Calculated properties

- bixbyite In₂O₃, tungsten-on-indium substitution adjacent to a nitrogen-on-oxygen substitution (W_In–N_O), most stable configuration of each charge state: HSE (remark: not checked against measurements) lowest principal value of the elastic dipole (positive if it expands the crystal) (charge +2, Fermi level at the valence band top) -2.7 eV, middle principal value of the elastic dipole (positive if it expands the crystal) (charge +2, Fermi level at the valence band top) -2.3 eV, highest principal value of the elastic dipole (positive if it expands the crystal) (charge +2, Fermi level at the valence band top) 0.2 eV
- hydroxylated (101) face of α-cristobalite SiO₂ with 4.9 OH nm⁻² present as single silanols, band of the scissor of CH2 bonded to C and O (one mode per cell) at the reacting site after the step O-H* + SiMe3(OEt) → O-SiMe2(OEt)* + CH4, in-plane cell area of 1.6 nm²: rev-vdW-DF2 (remark: not checked against measurements; the product may have lower forms) infrared intensity (per cell, field normal to the surface) 1.0 km/mol